First-principles data

RbPtVF₆ (space group Imma, No. 74)
functional: r2SCAN
maximum site-projected spin moment: 1.810 Bohr magnetons

Mg₂CrAs₂O₉ (space group Iba2, No. 45)
functional: r2SCAN
maximum site-projected spin moment: 2.090 Bohr magnetons

V₄Sn₂O₉F₂ (space group C2/m, No. 12)
functional: PBE+U
maximum site-projected spin moment: 1.130 Bohr magnetons

Sr₂HfFeO₆ (space group Fm3̄m, No. 225)
functional: r2SCAN
maximum site-projected spin moment: 1.736 Bohr magnetons